{"compound": "an In vacancy with added H near the interface of amorphous HfO2 on amorphous In2O3", "system": "3.0 Å into the amorphous In2O3 from interface 1", "method": "r²SCAN", "remark": "one site in one model; a metastable level in HSE06; the glass itself may hold the carrier; includes a wider rearrangement of the stack; its depth differs with its charge; the same calculation in HSE06 missed its lab check", "thermodynamic charge-state transition energy (+2/+1) measured from the valence band top of amorphous In2O3 [eV]": 0.74}